We ran DFT-r2SCAN on the (10-10) surface of Hf2Mn3Ga in P63/mmc (12.7 Å film) and found that its net magnetic moment is 1.37 μB per atom.
We ran DFT-r2SCAN on the (11-20) surface of BaOsCoO6 in P312 (7.6 Å film) and found that its net magnetic moment is 0.33 μB per atom.
When a (001) slab of Rb$_2$CuCl$_2$Br$_2$ in Cmce (film 3.6 angstroms in thickness) is calculated with DFT-HSE06, the net magnetic moment is 0.14 μB per atom.
When intermetallic Mn$_2$FeCo$_5$Ni$_{12}$ in Pm is calculated with DFT-r2SCAN, the net magnetic moment is 1.41 μB per atom.
We ran DFT-r2SCAN on intermetallic Fe$_5$Ga in C2/m and found that its net magnetic moment is 2.09 μB per atom.
We ran DFT-PBEsol on a (100) slab of LaMn$_2$GeSi in I4mm (film 8.0 angstroms in thickness) and found that its net magnetic moment is 0.85 μB per atom.
When a (11$\bar{2}$0) slab of intermetallic UHg$_2$ in P6/mmm (film 5.1 angstroms in thickness) is calculated with DFT-r2SCAN, the net magnetic moment is 1.23 μB per atom.
We ran DFT-PBEsol on intermetallic Ti$_2$MnFe in Fm$\bar{3}$m and found that its net magnetic moment is 0.11 μB per atom.